Computed values

1. Yb(NO3)3 (space group P2_1/c): r2SCAN+rVV10 electron density-of-states effective mass 26 mₑ, conduction-band effective DOS at 300 K 3.4e+21 cm^-3, spacing of the two lowest conduction bands in the spin channel of the CBM 0.00 eV, effective hole mass 7.8 mₑ, mh* (∥ layers) 5.2 mₑ, hole DOS mass mdh 11 mₑ
2. Ba5Sc6O14 (space group Cmc2_1): r2SCAN meta-GGA electron density-of-states effective mass 0.53 mₑ, conduction-band effective DOS at 300 K 9.7e+18 cm^-3, CB1–CB2 separation 0.72 eV, effective hole mass 19 mₑ, hole DOS mass mdh 14 mₑ, NV (300 K) 1.3e+21 cm^-3
3. NaClF4 (space group I-4m2): r2SCAN meta-GGA electron density-of-states effective mass 5.9 mₑ, conduction-band effective DOS at 300 K 3.6e+20 cm^-3, CB1–CB2 separation 0.14 eV, effective hole mass 25 mₑ, hole DOS mass mdh 24 mₑ, NV (300 K) 3e+21 cm^-3
4. Cs2TbHoS4 (space group P-3m1): r2SCAN+rVV10 electron density-of-states effective mass 1.2 mₑ, conduction-band effective DOS at 300 K 3.1e+19 cm^-3, CB1–CB2 separation 0.34 eV, effective hole mass 1.3 mₑ, hole DOS mass mdh 3.7 mₑ, NV (300 K) 1.8e+20 cm^-3
5. MnMo2F12 (space group P-1): r2SCAN+U+rVV10 electron density-of-states effective mass 25 mₑ, conduction-band effective DOS at 300 K 3.2e+21 cm^-3, spacing of the two lowest conduction bands in the spin channel of the CBM 0.00 eV, effective hole mass 48 mₑ, mh* (∥ layers) 33 mₑ, hole DOS mass mdh 16 mₑ
6. NaLi2CeBi2 (space group P-3m1): r2SCAN+rVV10 electron density-of-states effective mass 2.8 mₑ, conduction-band effective DOS at 300 K 1.2e+20 cm^-3, spacing of the two lowest conduction bands in the spin channel of the CBM 0.01 eV, effective hole mass 0.52 mₑ, hole DOS mass mdh 1.2 mₑ, NV (300 K) 3.4e+19 cm^-3
7. TlPbPS4 (space group Pnma): r2SCAN+rVV10 electron density-of-states effective mass 0.52 mₑ, conduction-band effective DOS at 300 K 9.4e+18 cm^-3, CB1–CB2 separation 0.06 eV, effective hole mass 1.5 mₑ, hole DOS mass mdh 3.9 mₑ, NV (300 K) 2e+20 cm^-3
8. Rb2CoNp3O12 (space group R-3m): r2SCAN meta-GGA electron density-of-states effective mass 28 mₑ, conduction-band effective DOS at 300 K 3.6e+21 cm^-3, spacing of the two lowest conduction bands in the spin channel of the CBM 0.48 eV, opposite-spin CB edge relative to the overall CB minimum 0.03 eV, effective hole mass 40 mₑ, hole DOS mass mdh 20 mₑ
9. LaNpBr6 (space group P-6): r2SCAN+rVV10 electron density-of-states effective mass 34 mₑ, conduction-band effective DOS at 300 K 4.9e+21 cm^-3, spacing of the two lowest conduction bands in the spin channel of the CBM 0.00 eV, hole DOS mass mdh 24 mₑ, NV (300 K) 3e+21 cm^-3, energy separation to the next valence band of the same spin 0.00 eV
10. Cs3PbGe2Br9 (space group P-3m1): r2SCAN+rVV10 electron density-of-states effective mass 0.71 mₑ, conduction-band effective DOS at 300 K 1.5e+19 cm^-3, CB1–CB2 separation 0.00 eV, effective hole mass 0.10 mₑ, hole DOS mass mdh 0.092 mₑ, NV (300 K) 7e+17 cm^-3
11. Co3Ti3Te2O16 (space group Cm): r2SCAN+U electron density-of-states effective mass 5.1 mₑ, conduction-band effective DOS at 300 K 2.9e+20 cm^-3, spacing of the two lowest conduction bands in the spin channel of the CBM 1.36 eV, opposite-spin CB edge relative to the overall CB minimum 0.00 eV, effective hole mass 4.4 mₑ, hole DOS mass mdh 4.7 mₑ
12. K3NpSb2Te6 (space group C2/m): r2SCAN+rVV10 electron density-of-states effective mass 1.2 mₑ, conduction-band effective DOS at 300 K 3.2e+19 cm^-3, spacing of the two lowest conduction bands in the spin channel of the CBM 0.11 eV, effective hole mass 38 mₑ, hole DOS mass mdh 12 mₑ, NV (300 K) 1e+21 cm^-3